Calculated properties

Calculations on Ta₅NbN₃ in No. 8 (+1% isotropic strain within the (001) plane) with PBE yield a density of states within about 0.2 eV of the Fermi energy of 0.353 states/eV per atom, a strain energy Es of 3.963 meV per atom and a mean biaxial stress (tension positive) of 4.703 GPa.

Measurements on WN (phase not stated) find a Young's modulus of 390 GPa (single crystal). Calculations on WN in No. 186 with PBE yield a density of states within about 0.2 eV of the Fermi energy of 0.700 states/eV per atom, a mean Fermi velocity ⟨vF⟩ of 3.897 10⁵ m/s, a VRH shear modulus G of 71.12 GPa, a Young's modulus (Voigt–Reuss–Hill average) of 197.8 GPa, a C11 of 352.9 GPa and a C12 of 241.9 GPa.

With LDA, we obtain for FeCoNi in P2/m a density of states within about 0.2 eV of the Fermi energy of 0.902 states/eV per atom, a degree of spin polarisation around EF of -58.39 % and a maximum spin magnetic moment on a single atom of 2.540 Bohr magnetons.

Calculations on NbH in No. 139 (+1.5% isotropic strain within the (001) plane) with r2SCAN yield a density of states within about 0.2 eV of the Fermi energy of 0.355 states/eV per atom, a mean Fermi velocity ⟨vF⟩ of 6.266 10⁵ m/s, a strain energy Es of 3.780 meV per atom and a mean biaxial stress (tension positive) of 4.741 GPa.